[DFT (LDA)] orthorhombic palladium disulfide, 2D slab, 3 monolayers: ionisation energy = 5.25 eV
[DFT (r2SCAN)] Bi₅SbTe₃Se₆, 2D slab (remark: doubtful): ionisation energy = 5.58 eV
[r2SCAN+D4] InGaSe₂ (indium gallium selenide) in R3m, 2D slab, 4 monolayers (remark: doubtful): ionisation energy = 5.09 eV
[DFT-PBEsol] molybdenum disulfide, W atom occupying a Mo lattice site in a sheet, site fraction 1/12: ionisation energy = 5.95 eV
[hybrid DFT (HSE06)] orthorhombic perovskite calcium titanate, (001) surface plane, film 10.7 angstroms in thickness: ionisation energy = 7.17 eV
[BLYP] aluminum arsenide, (110) surface plane, film 12.2 angstroms in thickness: ionisation energy = 5.12 eV [observed: AlAs (F-43m): ionisation energy = 6 eV]
[DFT-PBEsol] tetragonal stannous fluoride, (001) surface plane, film 10.2 angstroms in thickness: ionisation energy = 5.45 eV
[PBE+D3] MgSn3O4, sheet (remark: doubtful): ionisation energy = 5.13 eV
[DFT-PBE] ε-indium sulfide, (101̄1) surface plane, film 8.2 angstroms in thickness: ionisation energy = 6.72 eV
[HSE06@PBE] Zn₃S₂Se in Imm2, (010) surface plane, film 11.6 angstroms in thickness: ionisation energy = 6.51 eV
[HSE06@PBE] Ga₅AlN₆ (gallium aluminum nitride) in P31m, (101̄0) surface plane, film 9.6 angstroms in thickness: ionisation energy = 6.78 eV
[r2SCAN+rVV10] WMoSe₄ (tungsten molybdenum selenide) in Pmmn, 2D slab, 2 monolayers: ionisation energy = 5.23 eV
[DFT (LDA)] MgAl2H8 in P-3m1, sheet, 2 layers: ionisation energy = 7.58 eV
[DFT-PBEsol] magnesium metagermanate ilmenite, (112̄0) surface plane, film 5.0 angstroms in thickness: ionisation energy = 6.88 eV
[rev-vdW-DF2] Sb4Se3Te3 in C2/m, sheet, 2 layers: ionisation energy = 5.16 eV
[DFT-PBEsol] hexagonal diamond silicon, (0001) surface plane, 9.5 Å layer with hydrogen surface passivation: ionisation energy = 4.58 eV